First-principles data

La5As4Se (I4/mmm) by r2SCAN+rVV10 -> formation energy from the elements -2.0 eV/atom